compound  system  method  remark  result
amorphous InGaO_x (In/Ga = 3/1)  O vacancy (charge +1; the missing O was bonded to 4 In; nearest metals In at 2.0 Å, In at 2.2 Å, In at 2.3 Å, In at 3.0 Å and Ga at 3.2 Å)  r²SCAN  not checked against measurements; a learned potential made the glass; it may ionize in a larger cell; this form is never the stable one in HSE06  second-moment width √M_2 of the full In, Ga and H ESR hyperfine envelope 547.3 mT; standard deviation σ of the entire In, Ga and H hyperfine pattern in ESR after removing the nucleus with the largest contribution 56.4 mT; spin participation ratio (as a fraction of a cell of about 180 atoms) 0.045
amorphous Ga-Zn oxide (Ga:Zn = 1:1)  O vacancy holding one H (charge 0; as H on metal; the missing O was bonded to 2 Ga and 1 Zn; nearest metals Ga at 1.9 Å, Ga at 1.9 Å, Zn at 2.0 Å, Ga at 3.6 Å and Ga at 3.6 Å)  HSE06 on r2SCAN geometries  not checked against measurements; a learned potential made the glass; it may ionize in a larger cell; this form is never the stable one in HSE06  second-moment width √M_2 of the full In, Ga and H ESR hyperfine envelope 146.9 mT; standard deviation σ of the entire In, Ga and H hyperfine pattern in ESR after removing the nucleus with the largest contribution 22.2 mT; spin participation ratio (as a fraction of a cell of about 160 atoms) 0.025
a-InGaZnO (In:Ga:Zn = 1:3:6)  interstitial H (charge 0; as H on metal; nearest metals Zn at 1.7 Å, Zn at 1.7 Å, Ga at 2.8 Å, Zn at 2.8 Å and Zn at 3.1 Å)  LAK on r2SCAN geometries  not checked against measurements; a learned potential made the glass; the structure isn't a minimum in HSE06; this form is never the stable one in HSE06  second-moment width √M_2 of the full In, Ga and H ESR hyperfine envelope 11.4 mT; standard deviation σ of the entire In, Ga and H hyperfine pattern in ESR after removing the nucleus with the largest contribution 2.0 mT; spin participation ratio (as a fraction of a cell of about 150 atoms) 0.067
amorphous InZnO_x (In/Zn = 1/3)  O vacancy (charge +1; the missing O was bonded to 1 In and 3 Zn; nearest metals Zn at 1.6 Å, In at 2.1 Å, Zn at 2.1 Å, Zn at 2.5 Å and Zn at 3.1 Å)  HSE06 on r2SCAN geometries  not checked against measurements; a learned potential made the glass; it may ionize in a larger cell; this form is never the stable one in HSE06  second-moment width √M_2 of the full In, Ga and H ESR hyperfine envelope 36.9 mT; standard deviation σ of the entire In, Ga and H hyperfine pattern in ESR after removing the nucleus with the largest contribution 18.4 mT; spin participation ratio (as a fraction of a cell of about 150 atoms) 0.084
amorphous In-Ga-Zn oxide (In:Ga:Zn = 2:3:1)  O vacancy (charge +1; the missing O was bonded to 2 Ga and 1 Zn; nearest metals Ga at 1.8 Å, Zn at 2.0 Å, In at 2.5 Å, Ga at 3.0 Å and Zn at 3.2 Å)  r²SCAN  not checked against measurements; a learned potential made the glass; it may ionize in a larger cell; this form is never the stable one in HSE06  second-moment width √M_2 of the full In, Ga and H ESR hyperfine envelope 90.0 mT; standard deviation σ of the entire In, Ga and H hyperfine pattern in ESR after removing the nucleus with the largest contribution 33.2 mT; spin participation ratio (as a fraction of a cell of about 170 atoms) 0.039
a-InGaZnO (In:Ga:Zn = 5:1:6)  interstitial H (charge 0; as H on metal; nearest metals Zn at 1.8 Å, Zn at 1.8 Å, In at 2.1 Å, Zn at 2.9 Å and In at 3.5 Å)  r²SCAN  not checked against measurements; a learned potential made the glass; the structure isn't a minimum in HSE06; this form is never the stable one in HSE06  second-moment width √M_2 of the full In, Ga and H ESR hyperfine envelope 16.8 mT; standard deviation σ of the entire In, Ga and H hyperfine pattern in ESR after removing the nucleus with the largest contribution 12.4 mT; spin participation ratio (as a fraction of a cell of about 160 atoms) 0.065
a-InGaZnO (In:Ga:Zn = 2:1:2)  O vacancy holding one H (charge 0; as H on metal; the missing O was bonded to 1 In, 1 Ga and 1 Zn; nearest metals Ga at 1.8 Å, Zn at 1.9 Å, In at 2.7 Å, Zn at 3.0 Å and Zn at 3.3 Å)  LAK on r2SCAN geometries  not checked against measurements; a learned potential made the glass; it may ionize in a larger cell; this form is never the stable one in HSE06  second-moment width √M_2 of the full In, Ga and H ESR hyperfine envelope 713.5 mT; standard deviation σ of the entire In, Ga and H hyperfine pattern in ESR after removing the nucleus with the largest contribution 20.2 mT; spin participation ratio (as a fraction of a cell of about 160 atoms) 0.029
a-InGaZnO (In:Ga:Zn = 1:1:4)  O vacancy (charge +1; the missing O was bonded to 2 Ga and 2 Zn; nearest metals Ga at 1.8 Å, Ga at 1.9 Å, Zn at 2.5 Å, Zn at 2.7 Å and Zn at 3.3 Å)  r²SCAN  not checked against measurements; a learned potential made the glass; it may ionize in a larger cell; this form is never the stable one in HSE06  second-moment width √M_2 of the full In, Ga and H ESR hyperfine envelope 88.1 mT; standard deviation σ of the entire In, Ga and H hyperfine pattern in ESR after removing the nucleus with the largest contribution 41.2 mT; spin participation ratio (as a fraction of a cell of about 160 atoms) 0.058
amorphous In-Ga-Zn oxide (In:Ga:Zn = 1:3:2)  O vacancy (charge +1; the missing O was bonded to 2 In, 1 Ga and 1 Zn; nearest metals In at 1.7 Å, Ga at 1.8 Å, Zn at 2.6 Å, In at 2.6 Å and Ga at 3.7 Å)  LAK on r2SCAN geometries  not checked against measurements; a learned potential made the glass; this form is never the stable one in HSE06  second-moment width √M_2 of the full In, Ga and H ESR hyperfine envelope 305.3 mT; standard deviation σ of the entire In, Ga and H hyperfine pattern in ESR after removing the nucleus with the largest contribution 8.5 mT; spin participation ratio (as a fraction of a cell of about 170 atoms) 0.048
amorphous Ga-Zn oxide (Ga:Zn = 5:1)  O vacancy holding one H (charge 0; as H on metal; the missing O was bonded to 2 Ga and 1 Zn; nearest metals Ga at 1.8 Å, Zn at 2.0 Å, Ga at 2.2 Å, Ga at 2.6 Å and Ga at 2.8 Å)  r²SCAN  not checked against measurements; a learned potential made the glass; this form is never the stable one in HSE06  second-moment width √M_2 of the full In, Ga and H ESR hyperfine envelope 80.2 mT; standard deviation σ of the entire In, Ga and H hyperfine pattern in ESR after removing the nucleus with the largest contribution 6.2 mT; spin participation ratio (as a fraction of a cell of about 170 atoms) 0.045
amorphous InGaZnO4 (cooled at 270 K/ps)  interstitial H (charge 0; as H on metal; nearest metals Zn at 1.8 Å, Ga at 2.3 Å, Zn at 2.4 Å, Ga at 2.5 Å and Ga at 3.3 Å)  HSE06 on r2SCAN geometries  not checked against measurements; a learned potential made the glass; the structure isn't a minimum in HSE06; this form is never the stable one in HSE06  second-moment width √M_2 of the full In, Ga and H ESR hyperfine envelope 19.2 mT; standard deviation σ of the entire In, Ga and H hyperfine pattern in ESR after removing the nucleus with the largest contribution 3.8 mT; spin participation ratio (as a fraction of a cell of about 170 atoms) 0.029
a-InGaZnO (In:Ga:Zn = 1:2:1)  O vacancy (charge +1; the missing O was bonded to 2 Ga and 1 Zn; nearest metals Zn at 1.8 Å, Ga at 1.8 Å, Ga at 2.9 Å, Ga at 3.2 Å and Ga at 3.2 Å)  r²SCAN  not checked against measurements; a learned potential made the glass; this form is never the stable one in HSE06  second-moment width √M_2 of the full In, Ga and H ESR hyperfine envelope 87.6 mT; standard deviation σ of the entire In, Ga and H hyperfine pattern in ESR after removing the nucleus with the largest contribution 7.6 mT; spin participation ratio (as a fraction of a cell of about 170 atoms) 0.033
amorphous In-Ga-Zn oxide (In:Ga:Zn = 3:1:1)  O vacancy (charge +1; the missing O was bonded to 2 In and 1 Ga; nearest metals Ga at 1.9 Å, In at 2.2 Å, In at 2.6 Å, In at 3.5 Å and In at 3.7 Å)  HSE06 on r2SCAN geometries  not checked against measurements; a learned potential made the glass; it may ionize in a larger cell; this form is never the stable one in HSE06  second-moment width √M_2 of the full In, Ga and H ESR hyperfine envelope 113.2 mT; standard deviation σ of the entire In, Ga and H hyperfine pattern in ESR after removing the nucleus with the largest contribution 56.8 mT; spin participation ratio (as a fraction of a cell of about 170 atoms) 0.043
amorphous GaZnO_x (Ga/Zn = 2/1)  O vacancy (charge +1; the missing O was bonded to 2 Ga and 1 Zn; nearest metals Ga at 1.6 Å, Zn at 2.0 Å, Ga at 2.5 Å, Zn at 2.9 Å and Ga at 3.1 Å)  r²SCAN  not checked against measurements; a learned potential made the glass; this form is never the stable one in HSE06  second-moment width √M_2 of the full In, Ga and H ESR hyperfine envelope 99.4 mT; standard deviation σ of the entire In, Ga and H hyperfine pattern in ESR after removing the nucleus with the largest contribution 4.3 mT; spin participation ratio (as a fraction of a cell of about 170 atoms) 0.031
a-InGaZnO (In:Ga:Zn = 1:1:2)  O vacancy holding one H (charge 0; as H on metal; the missing O was bonded to 1 In and 2 Zn; nearest metals In at 1.6 Å, Zn at 2.2 Å, Zn at 2.4 Å, Zn at 3.1 Å and Ga at 3.4 Å)  LAK on r2SCAN geometries  not checked against measurements; a learned potential made the glass; it may ionize in a larger cell; this form is never the stable one in HSE06  second-moment width √M_2 of the full In, Ga and H ESR hyperfine envelope 347.9 mT; standard deviation σ of the entire In, Ga and H hyperfine pattern in ESR after removing the nucleus with the largest contribution 27.3 mT; spin participation ratio (as a fraction of a cell of about 160 atoms) 0.046
amorphous In-Ga oxide (In:Ga = 1:5)  O vacancy holding one H (charge 0; as H on metal; the missing O was bonded to 3 Ga; nearest metals Ga at 1.7 Å, Ga at 1.9 Å, Ga at 2.2 Å, In at 3.1 Å and Ga at 3.4 Å)  HSE06 on r2SCAN geometries  not checked against measurements; a learned potential made the glass; this form is never the stable one in HSE06  second-moment width √M_2 of the full In, Ga and H ESR hyperfine envelope 696.3 mT; standard deviation σ of the entire In, Ga and H hyperfine pattern in ESR after removing the nucleus with the largest contribution 9.7 mT; spin participation ratio (as a fraction of a cell of about 180 atoms) 0.024
amorphous InZnO_x (In/Zn = 1/2)  O vacancy (charge +1; the missing O was bonded to 2 In and 2 Zn; nearest metals In at 2.0 Å, Zn at 2.1 Å, In at 2.2 Å, Zn at 2.9 Å and Zn at 3.5 Å)  LAK on r2SCAN geometries  not checked against measurements; a learned potential made the glass; it may ionize in a larger cell; this form is never the stable one in HSE06  second-moment width √M_2 of the full In, Ga and H ESR hyperfine envelope 152.1 mT; standard deviation σ of the entire In, Ga and H hyperfine pattern in ESR after removing the nucleus with the largest contribution 90.2 mT; spin participation ratio (as a fraction of a cell of about 160 atoms) 0.113
amorphous Ga-Zn oxide (Ga:Zn = 1:2)  O vacancy holding one H (charge 0; as H on metal; the missing O was bonded to 1 Ga and 3 Zn; nearest metals Ga at 1.8 Å, Zn at 2.1 Å, Zn at 2.2 Å, Zn at 3.0 Å and Ga at 3.3 Å)  HSE06 on r2SCAN geometries  not checked against measurements; a learned potential made the glass; this form is never the stable one in HSE06  second-moment width √M_2 of the full In, Ga and H ESR hyperfine envelope 4.1 mT; standard deviation σ of the entire In, Ga and H hyperfine pattern in ESR after removing the nucleus with the largest contribution 2.3 mT; spin participation ratio (as a fraction of a cell of about 160 atoms) 0.034
amorphous In-Ga oxide (In:Ga = 1:1)  O vacancy holding one H (charge 0; as H on metal; the missing O was bonded to 3 In and 1 Ga; nearest metals In at 1.6 Å, Ga at 2.2 Å, In at 2.3 Å, In at 3.3 Å and Ga at 3.6 Å)  r²SCAN  not checked against measurements; a learned potential made the glass; this form is never the stable one in HSE06  second-moment width √M_2 of the full In, Ga and H ESR hyperfine envelope 349.5 mT; standard deviation σ of the entire In, Ga and H hyperfine pattern in ESR after removing the nucleus with the largest contribution 76.1 mT; spin participation ratio (as a fraction of a cell of about 180 atoms) 0.040
amorphous InZnO_x (In/Zn = 1/1)  interstitial H (charge 0; with a neutral H atom or a hole on O)  r²SCAN  not checked against measurements; a learned potential made the glass; such forms are almost never the stable ones; most sites ionize in HSE06  second-moment width √M_2 of the whole EPR spectrum from In, Ga and H hyperfine couplings (mean value for 10 sites) 17.2 mT; minimum standard deviation of the full EPR spectrum due to In, Ga and H hyperfine coupling among 10 sites 12.9 mT; σ of the entire EPR pattern (In, Ga and H hfs), max of 10 sites 25.8 mT; 1σ variation in the total rms hyperfine broadening of the ESR spectrum by In, Ga and H nuclei over 10 sites 4.2 mT
amorphous InGaO_x (In/Ga = 2/1)  O vacancy (charge +1; the missing O was bonded to 3 In and 1 Ga; nearest metals In at 1.9 Å, In at 2.1 Å, Ga at 2.2 Å, In at 2.7 Å and Ga at 3.3 Å)  HSE06 on r2SCAN geometries  not checked against measurements; a learned potential made the glass; this form is never the stable one in HSE06  second-moment width √M_2 of the full In, Ga and H ESR hyperfine envelope 385.6 mT; standard deviation σ of the entire In, Ga and H hyperfine pattern in ESR after removing the nucleus with the largest contribution 89.4 mT; spin participation ratio (as a fraction of a cell of about 180 atoms) 0.039
amorphous GaZnO_x (Ga/Zn = 1/5)  O vacancy (charge +1; the missing O was bonded to 5 Zn; nearest metals Zn at 2.2 Å, Zn at 2.2 Å, Zn at 2.3 Å, Zn at 2.4 Å and Zn at 2.7 Å)  r²SCAN  not checked against measurements; a learned potential made the glass; it may ionize in a larger cell; this form is never the stable one in HSE06  second-moment width √M_2 of the full In, Ga and H ESR hyperfine envelope 2.3 mT; standard deviation σ of the entire In, Ga and H hyperfine pattern in ESR after removing the nucleus with the largest contribution 1.3 mT; spin participation ratio (as a fraction of a cell of about 150 atoms) 0.087
amorphous InGaO_x (In/Ga = 1/2)  O vacancy holding one H (charge 0; with one electron trapped on metals)  r²SCAN  not checked against measurements; a learned potential made the glass; such forms are almost never the stable ones; some sites may ionize in a larger cell  second-moment width √M_2 of the whole EPR spectrum from In, Ga and H hyperfine couplings (mean value for 7 sites) 443.6 mT; minimum standard deviation of the full EPR spectrum due to In, Ga and H hyperfine coupling among 7 sites 145.1 mT; σ of the entire EPR pattern (In, Ga and H hfs), max of 7 sites 898.6 mT; 1σ variation in the total rms hyperfine broadening of the ESR spectrum by In, Ga and H nuclei over 7 sites 335.7 mT
a-InGaZnO (In:Ga:Zn = 4:2:3)  O vacancy (charge +1)  HSE06 on r2SCAN geometries  not checked against measurements; a learned potential made the glass; such forms are almost never the stable ones; most sites may ionize in a larger cell  second-moment width √M_2 of the whole EPR spectrum from In, Ga and H hyperfine couplings (mean value for 18 sites) 223.6 mT; minimum standard deviation of the full EPR spectrum due to In, Ga and H hyperfine coupling among 18 sites 52.5 mT; σ of the entire EPR pattern (In, Ga and H hfs), max of 18 sites 618.8 mT; 1σ variation in the total rms hyperfine broadening of the ESR spectrum by In, Ga and H nuclei over 18 sites 151.5 mT